First-principles data

- Ga2ScBN4 (P3m1): rev-vdW-DF2 hole mass (harmonic mean over directions) 0.712 m_e
- LiH2OCl (Cmcm), biaxial ε_∥ = +1.5%, (100) plane: WC (remark: doubtful) hole mass (harmonic mean over directions) 1.465 m_e
- YLuAl2O6 (P-3m1): SCAN hole mass (harmonic mean over directions) 1.271 m_e
- CdHgSnS4 (I-4): DFT-PBE hole mass (harmonic mean over directions) 0.384 m_e